Computed values

With SevenNet-l3i5 (machine-learned potential), we obtain for a neutral aluminum monovacancy in orthorhombic InAl2As3 [Cmc2_1, No. 36] (36-atom supercell, referenced to the pure elements) a formation energy of 2.44 eV.
With DFT (PBEsol), we obtain for monoclinic ordered W0.5Mo1.5C [P2, No. 3] a density of states within about 0.4 eV of the Fermi level of 0.540 states/eV per atom.
With HSE06 hybrid DFT, we obtain for tetragonal Ti2Nb2CN3 [P4mm, No. 99] (remark: doubtful: it includes the strain energy of another functional's geometry) a formation energy of -1.32 eV/atom.
Calculations on Fe substituting for V (9-fold site) in V3Al [P4/mmm] (1 in 24) with MS-B86bl (remark: doubtful: it includes the strain energy of another functional's geometry) yield a substitution energy of -0.57 eV.
With vdW-DF-cx, we obtain for Al substituting for Zn in MgAuZn2 [I4/mmm] (1 in 16) a density of states within about 0.4 eV of the Fermi level of 0.250 states/eV per atom.
Calculations on orthorhombic Ti3Ge [Cmcm, No. 63] with r²SCAN+D3(BJ)-ATM yield a density of states within about 0.4 eV of the Fermi level of 0.939 states/eV per atom.
Calculations on a neutral indium-on-gold antisite (site 2 of 2) in monoclinic Au4InSb [P2/c, No. 13] (calculated in a cell of 24 atoms) with HSE06 hybrid DFT yield a density of states within about 0.4 eV of the Fermi level of 0.299 states/eV per atom.
With PET-MAD-S 1.6+D3(BJ) (machine-learned potential), we obtain for hexagonal InGaSeTe [P6_3mc, No. 186] a formation energy of -0.55 eV/atom.